Simulation summary

ωB97M-V//r2SCAN+rVV10 run on amorphous HfO2 with a surface F density of 6.7 nm⁻², HfCl4 adsorbed, 1.19 nm² supercell (remark: not checked against measurements; includes a rearrangement of the surface; one patch of a glass that a learned potential made; the slab has a lower form) finished: molecular adsorption energy (negative if bound) = -2.06 eV
ωB97M-V//r2SCAN+rVV10 run on methylated amorphous SiO2 (a model of SiOCH), with 2.8 Si-CH3 and 1.4 OH per nm², bis(hexafluoroacetylacetonato)copper adsorbed, 2.90 nm² cell (remark: not checked against measurements; one patch of a glass that a learned potential made; the slab may have a lower form) finished: molecular adsorption energy (negative if bound) = -1.34 eV
HSE06-D3(BJ)//r2SCAN+rVV10 run on hydroxylated wz-ZnO(0001) slab with a bridging OH surface density of 5.6 nm⁻², MoOCl4 adsorbed, 1.08 nm² supercell (remark: not checked against measurements; a lower, reacted state exists; includes a rearrangement of the surface; the polar slab has an unscreened field) finished: molecular adsorption energy (negative if bound) = -3.84 eV
ωB97M-V//r2SCAN+rVV10 run on amorphous WO3 slab with a surface OH density of 4.1 per nm², modeling the native oxide on tungsten, H2O adsorbed on a full inhibitor layer of trimethoxy(propyl)silane (bound by Si(nPr)(OMe)3 + H* → SiC5H13O2* + CH4O; 2.0 per nm²), 1.46 nm² supercell (remark: r2SCAN+rVV10 missed its lab check on layers' densities and losses; one patch of a glass that a learned potential made) finished: molecular adsorption energy (negative if bound) = -0.32 eV
r2SCAN+rVV10 run on TiN(111) ending in a complete oxygen layer at the would-be nitrogen sites, with every third O atom bonded to H, tetrakis(ethylmethylamido)hafnium adsorbed, 1.62 nm² supercell (remark: not checked against measurements) finished: molecular adsorption energy (negative if bound) = -1.27 eV
ωB97M-V//r2SCAN+rVV10 run on H-capped germanium (100)-(2×1) surface, one H on each atom of the dimers, tetrakis(dimethylamido)hafnium adsorbed, 1.28 nm² supercell (remark: not checked against measurements) finished: molecular adsorption energy (negative if bound) = -0.81 eV
r2SCAN+rVV10 run on amorphous MoO3 with 4.1 × 10¹⁴ OH/cm² (model of Mo native oxide), MoCl5 adsorbed on a full inhibitor layer of butylphosphonic acid (bound by BuPO3H2 + OH* → PC4H10O3* + H2O; 3.4 per nm²), less one molecule per cell,, 1.46 nm² supercell (remark: not checked against measurements; includes a rearrangement of the surface; one patch of a glass that a learned potential made; the reference layer relaxed to a lower form) finished: molecular adsorption energy (negative if bound) = -1.06 eV
r2SCAN+rVV10 run on bare (010) surface plane of NiSi (Pnma indexing, shortest cell edge along b), tetrakis(dimethylamido)hafnium adsorbed on a full inhibitor layer of butanethiol (bound by BuSH → C4H9S* + H*; 4.4 per nm²), less one molecule per cell,, 1.13 nm² supercell (remark: not checked against measurements; crowded by its periodic images; the reference layer relaxed to a lower form; the slab has a lower form) finished: molecular adsorption energy (negative if bound) = -0.65 eV
r2SCAN+rVV10 run on clean Cu(111), SiH3(NSi2H6) adsorbed on a full inhibitor layer of aniline (bound by aniline → C6H6N* + ½ H2; 5.4 per nm²), 1.48 nm² supercell (remark: not checked against measurements) finished: molecular adsorption energy (negative if bound) = -0.32 eV
optB88-vdW//r2SCAN+rVV10 run on clean Mo(110), MoF6 adsorbed on a full inhibitor layer of trimethoxy(propyl)silane (bound by Si(nPr)(OMe)3 → SiC5H13O2* + CH2O* + ½ H2; 2.0 per nm²), 1.54 nm² supercell (remark: not checked against measurements; it binds more strongly between the inhibitors; the adsorbed precursor is ionized, so this holds only at about one per cell) finished: molecular adsorption energy (negative if bound) = -2.03 eV
optB88-vdW//r2SCAN+rVV10 run on clean Ru(0001), bis(cyclopentadienyl)dimethylhafnium adsorbed on a full inhibitor layer of acetic acid (bound by AcOH → C2H3O2* + ½ H2; 7.6 per nm²), less one molecule per cell,, 1.57 nm² supercell (remark: not checked against measurements) finished: molecular adsorption energy (negative if bound) = -0.64 eV
r2SCAN+rVV10 run on amorphous Al2O3 with 7.2 OH per nm², MoCl5 adsorbed on a full inhibitor layer of trimethoxy(phenyl)silane (bound by SiPh(OMe)3 + H* → SiC8H11O2* + CH4O; 1.8 per nm²), 1.11 nm² cell (remark: not checked against measurements; one patch of a glass that a learned potential made; the slab has a lower form) finished: molecular adsorption energy (negative if bound) = -1.01 eV